Computed values

With r2SCAN+rVV10, we obtain for ThTe (Fm-3m, no. 225) a ρ_calc of 9.58 g/cm³, a cohesive energy of 5.61 eV/atom and a density of states at the Fermi energy of 0.791 per eV per atom. Experiment gives ThTe (CsCl type, Pm-3m) a density of 10.65 g/cm³ (X-ray density).
With r2SCAN, we obtain for Rb3MgH5 (I4/mcm, no. 140) a ρ_calc of 2.48 g/cm³, a decomposition energy (negative if stable) of 15 meV/atom and a cohesive energy of 2.03 eV/atom.
With r2SCAN+rVV10, we obtain for K2Zn3O4 (C2/c, no. 15) a ρ_calc of 4.39 g/cm³, a decomposition energy (negative if stable) of -14 meV/atom and a cohesive energy of 3.65 eV/atom.
With LDA, we obtain for CsBaInTe3 (P21/m, no. 11) a ρ_calc of 5.23 g/cm³.
With r2SCAN+rVV10, we obtain for Ca2Mg2CuP3 (P63/mmc, no. 194) a ρ_calc of 2.96 g/cm³, a decomposition energy (negative if stable) of 15 meV/atom and a cohesive energy of 3.93 eV/atom.
With r2SCAN+rVV10, we obtain for LaInF6 (P21/m, no. 11) a ρ_calc of 5.28 g/cm³ and a cohesive energy of 5.17 eV/atom.
Calculations on BaGa2O4 (P21) with r2SCAN yield a ρ_calc of 5.12 g/cm³, a decomposition energy (negative if stable) of 7 meV/atom and a cohesive energy of 5.17 eV/atom.
With r2SCAN, we obtain for Cu3PaSe4 (P-43m, no. 215) a ρ_calc of 6.05 g/cm³, a decomposition energy (negative if stable) of 266 meV/atom and a cohesive energy of 4.02 eV/atom.
With r2SCAN, we obtain for TmNi4Au (F-43m) a ρ_calc of 12.34 g/cm³, a decomposition energy (negative if stable) of 12 meV/atom and a density of states at the Fermi energy of 0.84 per eV per atom.
With r2SCAN, we obtain for BiMn2O6 (P-31m) a ρ_calc of 6.88 g/cm³, a decomposition energy (negative if stable) of -8 meV/atom, a cohesive energy of 4.60 eV/atom and a density of states at the Fermi energy of 0.10 per eV per atom.
With r2SCAN, we obtain for La2PtGe (Amm2, no. 38) a ρ_calc of 8.56 g/cm³, a cohesive energy of 5.45 eV/atom and a density of states at the Fermi energy of 0.386 per eV per atom.
Calculations on Y5AgSn2 (Cmcm, no. 63) with r2SCAN yield a ρ_calc of 5.80 g/cm³, a decomposition energy (negative if stable) of 42 meV/atom, a cohesive energy of 4.37 eV/atom and a density of states at the Fermi energy of 0.56 per eV per atom.